YMgCuAg in F-43m was studied in r²SCAN, where its real part of the dielectric function at 633 nm equals -8.3 and its imaginary dielectric function ε2(633 nm) equals 5.5.